First-principles data

With r²SCAN+U, we obtain for BaFe<sub>2</sub>O(BO<sub>3</sub>)<sub>2</sub> (R32, #155) a m<sub>e</sub>* (DOS) of 26 m_e, an effective DOS N<sub>c</sub> (T = 300 K) of 3.4e+21 cm^-3, an energy separation to the next conduction band of the same spin of 0.00 eV, an effective mass of holes of 9.5 m_e, a valence-band density-of-states effective mass of 9.5 m_e and an effective DOS N<sub>v</sub> (T = 300 K) of 7.4e+20 cm^-3. With r²SCAN, we obtain for Ba<sub>2</sub>Sb<sub>2</sub>O<sub>5</sub> (P2<sub>1</sub>/c, #14) a m<sub>e</sub>* (DOS) of 0.64 m_e, an effective DOS N<sub>c</sub> (T = 300 K) of 1.3e+19 cm^-3, an E<sub>CB2</sub> − E<sub>CB1</sub> of 1.01 eV, an effective mass of holes of 1.9 m_e, a valence-band density-of-states effective mass of 3.8 m_e and an effective DOS N<sub>v</sub> (T = 300 K) of 1.9e+20 cm^-3. With r²SCAN, we obtain for the tantalum cobalt aluminum antimonide Ta<sub>2</sub>Co<sub>2</sub>AlSb (I-42d, #122) a m<sub>e</sub>* (DOS) of 2.1 m_e, an effective DOS N<sub>c</sub> (T = 300 K) of 7.7e+19 cm^-3, an E<sub>CB2</sub> − E<sub>CB1</sub> of 0.00 eV, an effective mass of holes of 0.82 m_e, a valence-band density-of-states effective mass of 1.4 m_e and an effective DOS N<sub>v</sub> (T = 300 K) of 4.3e+19 cm^-3. Calculations on C<sub>26</sub>H<sub>46</sub>Si<sub>2</sub> (P-1, #2) with r²SCAN+rVV10 yield a m<sub>e</sub>* (DOS) of 6.8 m_e, an effective DOS N<sub>c</sub> (T = 300 K) of 4.5e+20 cm^-3, an E<sub>CB2</sub> − E<sub>CB1</sub> of 0.02 eV, an effective mass of holes of 8.2 m_e, a valence-band density-of-states effective mass of 9.3 m_e and an effective DOS N<sub>v</sub> (T = 300 K) of 7.1e+20 cm^-3. Calculations on the rubidium titanium niobium oxide RbTiNbO<sub>5</sub> (Pnma, #62) with r²SCAN yield a m<sub>e</sub>* (DOS) of 2.9 m_e, an effective DOS N<sub>c</sub> (T = 300 K) of 1.2e+20 cm^-3, an E<sub>CB2</sub> − E<sub>CB1</sub> of 0.00 eV, an effective mass of holes of 6.8 m_e, a valence-band density-of-states effective mass of 16 m_e and an effective DOS N<sub>v</sub> (T = 300 K) of 1.5e+21 cm^-3. With r²SCAN+rVV10, we obtain for C<sub>18</sub>H<sub>13</sub>NO<sub>4</sub> (P-1, #2) a m<sub>e</sub>* (DOS) of 5.5 m_e, an effective DOS N<sub>c</sub> (T = 300 K) of 3.2e+20 cm^-3, an E<sub>CB2</sub> − E<sub>CB1</sub> of 0.15 eV, an effective mass of holes of 23 m_e, a valence-band density-of-states effective mass of 15 m_e and an effective DOS N<sub>v</sub> (T = 300 K) of 1.4e+21 cm^-3. With r²SCAN, we obtain for potassium trifluoromethoxide (P2<sub>1</sub>/c, #14) a m<sub>e</sub>* (DOS) of 0.60 m_e, an effective DOS N<sub>c</sub> (T = 300 K) of 1.2e+19 cm^-3, an E<sub>CB2</sub> − E<sub>CB1</sub> of 1.82 eV, a valence-band density-of-states effective mass of 38 m_e, an effective DOS N<sub>v</sub> (T = 300 K) of 5.9e+21 cm^-3 and a splitting of the top two valence bands of 0.00 eV. Calculations on C6H11AlCl2O (P-1) with r²SCAN+rVV10 yield a m<sub>e</sub>* (DOS) of 2.9 m_e, an effective DOS N<sub>c</sub> (T = 300 K) of 1.3e+20 cm^-3, an E<sub>CB2</sub> − E<sub>CB1</sub> of 0.32 eV, an effective mass of holes of 4.9 m_e, a valence-band density-of-states effective mass of 9.3 m_e and an effective DOS N<sub>v</sub> (T = 300 K) of 7.1e+20 cm^-3. Calculations on AgAuF7 (Pnma) with r²SCAN yield a m<sub>e</sub>* (DOS) of 8.9 m_e, an effective DOS N<sub>c</sub> (T = 300 K) of 6.7e+20 cm^-3, an energy separation to the next conduction band of the same spin of 0.00 eV, an effective mass of holes of 2.8 m_e, a valence-band density-of-states effective mass of 5.7 m_e and an effective DOS N<sub>v</sub> (T = 300 K) of 3.4e+20 cm^-3. Calculations on Tl3DyTm2Se6 (C2/m) with r²SCAN+rVV10 yield a m<sub>e</sub>* (DOS) of 2.5 m_e, an effective DOS N<sub>c</sub> (T = 300 K) of 9.6e+19 cm^-3, an E<sub>CB2</sub> − E<sub>CB1</sub> of 0.06 eV, an effective mass of holes of 0.28 m_e, a valence-band density-of-states effective mass of 0.31 m_e and an effective DOS N<sub>v</sub> (T = 300 K) of 4.4e+18 cm^-3. Calculations on the barium strontium sulfide BaSr<sub>2</sub>S<sub>3</sub> (Immm, #71) with r²SCAN+rVV10 yield a m<sub>e</sub>* (DOS) of 0.95 m_e, an effective DOS N<sub>c</sub> (T = 300 K) of 2.3e+19 cm^-3, an E<sub>CB2</sub> − E<sub>CB1</sub> of 0.61 eV, an effective mass of holes of 0.89 m_e, a valence-band density-of-states effective mass of 1.8 m_e and an effective DOS N<sub>v</sub> (T = 300 K) of 6e+19 cm^-3. Calculations on the calcium manganese sulfide Ca<sub>5</sub>MnS<sub>6</sub> (C2/m, #12) with r²SCAN yield a m<sub>e</sub>* (DOS) of 1.3 m_e, an effective DOS N<sub>c</sub> (T = 300 K) of 3.7e+19 cm^-3, an energy separation to the next conduction band of the same spin of 0.43 eV, an effective mass of holes of 7.6 m_e, a valence-band density-of-states effective mass of 5.9 m_e and an effective DOS N<sub>v</sub> (T = 300 K) of 3.6e+20 cm^-3.